Task: estimate the harmonic transition-state theory on rev-vdW-DF2 result for the CCHCCHC* fragmentation step giving CCHC* + CHC* on an Co(0001) slab (remark: this method missed its lab check on barriers; the barrier may be too low, as DFT didn't follow the whole path).
Answer: lg(k$_{fwd}$/s⁻¹) at 200 °C 1.0, lg(k$_{fwd}$/s⁻¹) at 300 °C 3.2, lg(k$_{fwd}$/s⁻¹) at 400 °C 4.7 and base-10 logarithm of the per-site reverse rate constant in s⁻¹ at 300 °C and unit coverages 5.1

Q: What does optB88-vdW on rev-vdW-DF2 geometries give for an ordered monolayer of the thiol C6H6S (R-SH → RS* + ½ H2, R = phenyl) on bare TiN(100) (3.74 molecules per nm², 1 per cell) (remark: not checked against measurements; noisy by about 0.05 eV)?
A: The WF of the uncoated surface is 3.20 eV.

Q: What does r²SCAN+rVV10 give for NH$_3$ on the bare 4H-SiC(11$\bar{2}$0) surface (molecularly adsorbed at 0.93 per nm²)?
A: The d$_{min}$(N_ads-Si_surf) is 1.87 Å and the maximum change in N–H bond length upon adsorption is 0.033 Å.

Task: estimate the r²SCAN+rVV10 result for rutile TiO$_2$ ((111) film strained 50% of the way to the lattice of SnO2, space group Cc) (remark: not checked against measurements).
Answer: strain energy referenced to the fully relaxed, stress-free cell 42.1 meV per formula unit, mean biaxial stress (negative if compressive) 8.0 GPa, film in-plane strain set through the basal cell parameter (positive in tension) 1.78 % and imposed in-plane lattice strain via the c-axis length (+ = tensile) 4.24 %

Task: estimate the r²SCAN-D4//ωB97X-D3(BJ) result for Cl atom loss from gaseous MoFCl$_3$ to form MoFCl$_2$ (remark: not checked against measurements).
Answer: bond cleavage energy at 0 K 3.62 eV

Task: estimate the rev-vdW-DF2//r²SCAN+rVV10 result for the etch step *Hf + *OH + HF(g) + NH3(g) → *Hf-F + H2O(g) + NH3(g) (HF turning OH into H2O, with NH3 as the proton's relay) on hydroxylated monoclinic HfO$_2$($\bar{1}$11) (2.3 terminal OH nm⁻², 2.3 bridging OH nm⁻²) (simulation cell with a 1.31 nm² cross-section parallel to the surface) (remark: not checked against measurements).
Answer: E$_{coads}$ of both molecules before reaction (negative if bound) -1.86 eV, ΔE (separated reactants → separated products) -0.52 eV, reaction energy before product desorption, relative to the separated reactants -2.28 eV and energy to desorb both gaseous products 1.76 eV

Task: estimate the LDA result for monoclinic (P21/c) HfO2 with Y on 6.25% of the cation sites, Sc on 6.25% of the cation sites and compensating vacancies on 3.12% of the O sites (stress-free, one quasi-random Hf28Y2Sc2O62 cell) (remark: not checked against measurements).
Answer: min(a$_{pc}$, b$_{pc}$, c$_{pc}$) 5.091 Å, median of the three pseudocubic lattice parameters 5.132 Å and largest pseudocubic lattice parameter 5.238 Å

Q: What does HSE06 give for a native oxygen interstitial complexed with a native oxygen interstitial in quartz (silicon dioxide) (P3$_2$21) (global-minimum configuration found for each charge state) (remark: not checked against measurements)?
A: The shift of the defect formation energy on -1.5% hydrostatic volume change, q = -2, Fermi level pinned at the valence band maximum is 115 meV, the shift of the defect formation energy on +1.5% hydrostatic volume change, q = -2, Fermi level pinned at the valence band maximum is -115 meV, the formation enthalpy change of the defect in charge state -2 with -2% equibiaxial strain in the (001) plane, Fermi energy at the valence-band edge is 320 meV, the formation enthalpy change of the defect in charge state -2 with +2% equibiaxial strain in the (001) plane, Fermi energy at the valence-band edge is -334 meV, the formation enthalpy change of the defect in charge state -2 with uniaxial loading along [100] to -1% strain, preferred orientation, Fermi energy at the valence-band edge is 47 meV and the formation enthalpy change of the defect in charge state -2 with uniaxial loading along [100] to +1% strain, preferred orientation, Fermi energy at the valence-band edge is -132 meV.

Q: What does r²SCAN+rVV10 give for the reaction B-N + H2O → B-OH + H-N of one molecule with one B-N bond in amorphous SiBCN with 8% H (modelled as Si28B24N54C8H10) (at one 1.43 Å bond picked as typical, with the attacked B bonded to 3 N, and the leaving N to 3 B at angles of 111° and 123° to the bond) (remark: barely checked against measurements; the glass is a bond-switching model; this glass's gap and easiest reactions may be those of defects; probably about 0.2 eV too low, to judge by coupled cluster on molecules; the attacked bond doesn't fully break)?
A: The transition-state energy relative to the gas-phase molecule and pristine glass is 0.91 eV and the E$_a$ (from the molecule's lowest state next to the bond) is 1.64 eV.

Task: estimate the rev-vdW-DF2 result for an ordered monolayer of the amine C4H11N (R-NH2 → RNH2*, R = butyl) on clean TiO$_2$ anatase (101) (remark: this kind of calculation missed its lab check).
Answer: SAM packing density with the lowest energy per adsorbate (2.58 vs 3.45 vs 5.17) 2.58 molecules/nm²

Q: What does rev-vdW-DF2 give for an AbA BcB-stacked MoS$_2$ bilayer at 0° twist (P$_⊥$ = 8 GPa, sites bottom → top, anions uppercase) (remark: not checked against measurements)?
A: The ΔV (top vacuum − bottom vacuum) is -144.3 mV, the interlayer shear mode frequency in the rigid-layer approximation is 42.7 cm^-1, the rigid-layer compressional mode frequency is 73.1 cm^-1, the ΔE$_{VB}$ at K (two highest valence bands) is 167 meV and the change in average atomic-site electrostatic potential from the bottom layer to the top layer is -139.8 mV.

Q: What does r2SCAN give for barium titanium oxide (P4mm) (tetragonal perovskite structure, in tension along [110], other stresses relaxed) (remark: in r2SCAN the structure is unstable, or nearly so, even before it's strained)?
A: The strain perpendicular to both the pulling direction and [001] at 1% axial extension is 0.0 %, the strain perpendicular to both the pulling direction and [001] at 2.5% axial extension is -0.1 %, the strain perpendicular to both the pulling direction and [001] at 5% axial extension is -0.2 %, the strain perpendicular to both the pulling direction and [001] at 7.5% axial extension is -0.3 %, the strain perpendicular to both the pulling direction and [001] at 10% axial extension is -0.2 % and the strain perpendicular to both the pulling direction and [001] at 12.5% axial extension is -0.2 %.

Task: estimate the r2SCAN result for B_Si at a Si dangling-bond site backed by three Si atoms near the Si(001)/HfO$_2$ interface (in the silicon, 0.6 Å away from interface 1 with HfO$_2$, top (001) face) (remark: one site in one model; the same calculation in HSE06 missed its lab check).
Answer: 0/-1 trap level above the silicon valence band edge 0.56 eV

Q: What does r2SCAN give for substitutional Sc on the Ag site at the maximum of the generalized stacking fault energy (GSFE) curve for 1/6[11$\bar{2}$] slip on the (111) plane in elemental silver (Fm$\bar{3}$m) (remark: not checked against measurements)?
A: The ΔE$_{seg}$ (site adjacent to the fault plane, nearest position, negative = segregation favored) is -0.006 eV and the Δγ per 1% of sites (dilute random solution estimate) is 0.2 mJ/m².

Q: What does HSE06//r²SCAN+rVV10 give for the removal of one surface atom as GaBr3(g) on rearranged form of amorphous InGaZnO4 with OH, after replacing 5.2 OH per nm² by Br (1.16 nm² cell) (remark: not checked against measurements; a rebuilt layer, which a real surface needn't reach; an upper bound; one patch of a glass that a learned potential made)?
A: The ΔE$_{removal}$ at the most favorable site found, with any ligands drawn from the surface is 3.75 eV.

Q: What does PBE0-D3(BJ)/SMD//B3LYP-D4 with no outer waters give for the formation of [WO$_2$(H$_3$SiO$_4$)(OH)(H$_2$O)$_2$] and H$_2$O from [WO$_2$(OH)$_2$(H$_2$O)$_2$] and H$_4$SiO$_4$ in aqueous solution (ligand, in any protonation state: silicate) (remark: not checked against measurements, and ωB97M-V/SMD's mean absolute error on binding constants is 8.1 log units)?
A: The logarithmic equilibrium constant log K at 25 °C is 2.0.

Task: estimate the r2SCAN result for the N_O defect in a-In-Ga-Zn-O with a cation ratio of In:Ga:Zn = 1:1:2 (oxygen site, original nearest neighbors: Ga 1.88 Å, Zn 2.02 Å, Zn 2.07 Å, Zn 2.08 Å) (remark: a learned potential made the glass; not checked against measurements, and a related check on crystals missed; a single hole may be bound too weakly; one site in one model; may include the glass's own relaxation; the holes would rather be in the valence band).
Answer: (+/0) charge transition level below the CBM 1.57 eV and (+/0) charge transition level above the VBM -0.17 eV

Q: What does CCSD(T)//ωB97X-D3(BJ) give for dissociative ionization of gaseous SnOI$_2$ into SnI$_2$ + O⁺ + 2 e⁻ by electron impact (remark: not checked against measurements)?
A: The minimum energy thermochemically required for the reaction at 0 K is 16.18 eV.

Q: What does r²SCAN+rVV10 give for a neutral O atom on N's site in bare GaN(0001)-2×2 surface with Ga adatoms (cell cross-section 1.05 nm² parallel to the surface) (remark: this method missed its lab check; may include the trapping of the dopant's carrier; the polar slab has an unscreened field)?
A: The 6th-to-2nd-layer segregation energy, negative when segregation is favoured is -1.53 eV and the segregation energy from the sixth to the fourth atomic layer, negative if favourable is -0.26 eV.

Task: estimate the PBE0-D3(BJ) on r²SCAN+rVV10 geometries result for one triplet O2 molecule in non-crystalline SiC hydrogenated to 42 at.% H (cell formula Si$_{40}$C$_{44}$H$_{60}$) (one amorphous cell, at the diffusion path's bottleneck, nearest atom 1.3 Å from its center in the gas-free matrix, minimum penetrant–matrix distance O–H 2.06 Å) (remark: not checked against measurements; the glass is a bond-switching model; the search can miss sites where the gas takes an electron or reacts).
Answer: percolation barrier for permeation through the glass, measured from the free gas 0.81 eV and overall diffusion barrier along the optimal minimum-energy path (MEP) through the glass, referenced to the lowest-energy site 0.96 eV

Task: estimate the r2SCAN result for calcium- and silicon-codoped wurtzite AlN, with 16.7% and 16.7% of cation sites occupied, respectively (zero pressure, one Al$_{32}$Ca$_8$Si$_8$N$_{48}$ SQS, single-domain state) (remark: not checked against measurements; functionals disagree widely).
Answer: e33 piezoelectric coefficient 0.85 C/m2

Q: What does rev-vdW-DF2 give for the band of the Si-H stretch of SiH2 bonded to Cl and O (2 modes per cell) at the reacting site after the step O-H* + SiH2Cl2 → O-SiH2Cl* + HCl on OH-terminated α-Al$_2$O$_3$(0001) with 15.3 bridging OH nm⁻² (cell covering 1.4 square nanometres) (remark: not checked against measurements; the product may have lower forms)?
A: The infrared band strength per cell for out-of-plane polarisation is 4.6 km/mol.

Q: What does r²SCAN+rVV10//rev-vdW-DF2 give for the elementary step Ti(CH$_3$CH(CH$_2$)CH$_3$)I3* → Ti(CH$_3$C(CH$_2$)CH$_3$)I3* + H* over Al$_3$Ti(110) with Al termination (remark: this method puts whole depositions too far uphill; may include the slab's own magnetism)?
A: The surface reaction energy ΔE, each adsorbate in its own cell is 0.53 eV.

Task: estimate the RPBE result for CH2 adsorbed on bare CoSi2(111), ending in a Si-Co-Si trilayer (coverage 0.91 per nm², intact) (remark: not checked against measurements).
Answer: adsorption energy E$_{ads}$ (negative = exothermic) -3.98 eV

Q: What does rev-vdW-DF2//r²SCAN+rVV10 give for an inhibitor layer of butylamine (bound by BuNH2 → C4H10N* + ½ H2) on bare Cu(111) (1.48 nm² cell) (remark: r2SCAN+rVV10 missed its lab check on layers' densities and losses; the full layer is unfavourable at 200 °C and 100 Pa)?
A: The reaction energy per additional molecule on increasing the coverage from 5.4 to 6.1 nm⁻² is 0.05 eV and the reaction energy per additional molecule on increasing the coverage from 6.1 to 6.7 nm⁻² is 2.65 eV.

Task: estimate the scalar-relativistic LDA result for an isolated pair of neutral Ni and Hg atoms (lowest electronic state found, relative to the separate atoms) (remark: not checked against measurements).
Answer: pair interaction energy at an interatomic distance of 0.35 Å 7879.8 eV, pair interaction energy at an interatomic distance of 0.4 Å 5364.3 eV, pair interaction energy at an interatomic distance of 0.45 Å 3781.0 eV, pair interaction energy at an interatomic distance of 0.5 Å 2724.1 eV, pair interaction energy at an interatomic distance of 0.6 Å 1441.0 eV and pair interaction energy at an interatomic distance of 0.7 Å 791.9 eV

Task: estimate the r²SCAN+rVV10 result for the reaction Si2H6(g) → Si2H5* + H* (dissociative adsorption) at the two atoms of the upper terrace's last dimer (bare Si and bare Si) on otherwise H-covered Si(001)-2×1 with rebonded SB steps (4.73 nm² cell) (remark: a bare dimer is flat rather than buckled in some state).
Answer: d(Si–Si) at the TS (bond formed) 2.92 Å, transition-state interatomic distance of the H–Si bond made in the reaction 1.62 Å, d(Si–H) at the TS (bond cleaved) 1.68 Å and lower bound on the imaginary mode frequency at the first-order saddle point 106 cm^-1

Q: What does RPBE//rev-vdW-DF2 give for the reaction 2 Ru(dmbd)(CO)3(g) + 3 SiCl4(g) + 4 H2(g) → Ru2Si3(s) + 4 CH3CCH(g) + 6 CO(g) + 12 HCl(g) (dmbd: 2,3-dimethylbutadiene) (remark: this method missed its lab check, putting depositions too far uphill)?
A: The ΔE$_{el}$ for the reaction is 17.06 eV, the Δ$_r$G at 200 °C, p$_i$ = 1 bar for every gas is 6.38 eV, the Δ$_r$G at 300 °C, p$_i$ = 1 bar for every gas is 4.37 eV and the Δ$_r$G at 400 °C, p$_i$ = 1 bar for every gas is 2.38 eV.

Q: What does PBEsol on r²SCAN geometries give for an extra V atom in amorphous W2N (relaxed from the largest voids, mean over sites) (remark: the same calculation in r2SCAN missed its lab check; a learned potential made the glass; the glass settled further at some sites; single hops understate the barrier to diffusion)?
A: The smallest single-jump activation barrier is 1.19 eV and the E$_{sol}$ at the saddle point of the easiest hop, referenced to bulk V is 0.22 eV.

Task: estimate the PBE0-D3(BJ) result for gaseous ZrCp2(OMe)2.
Answer: molecular dipole moment 0.74 D, highest occupied molecular orbital eigenvalue, ε$_{HOMO}$ -6.26 eV, calculated HOMO–LUMO gap 6.00 eV, E$_{ZPVE}$ 660.3 kJ/mol, molar entropy under standard conditions of pressure, 298 K 547 J/(mol K) and harmonic frequency of the strongest IR band 1204 cm^-1

Task: estimate the r2SCAN result for interstitial O in amorphous In-Ga-Zn oxide (In:Ga:Zn = 2:1:3) (charge -2, as an oxide ion, with O bonded to Ga at 1.83 Å, Zn at 1.91 Å, Zn at 2.05 Å) (remark: a learned potential made the glass).
Answer: ω$_{max}$ of the defect (harmonic, host fixed) 649 cm^-1 and Bader charge q$_{Bader}$ of that O -1.30 e

Task: estimate the RPBE//rev-vdW-DF2 result for the splitting of adsorbed SiCl into chlorine and silicon adatoms on the IrSi(011) face terminated by its silicon layer (axes chosen so that b < a < c) (remark: not checked against measurements).
Answer: surface reaction energy ΔE, each adsorbate in its own cell -0.13 eV